Calculated properties

EAM (force field) run on tetragonal PtNiCu₆ (P4/mmm), +1.5% (001) biaxial strain finished: volume per atom = 11.8 A^3/atom